Calculated properties

Crystal	Space group	Method	Result
ZnRuTaO₆	P4₂nm	r2SCAN	net magnetization 0.00 μB/atom
Gd4NS3Cl3	P63mc	r2SCAN	formation energy from the elements -2.40 eV per atom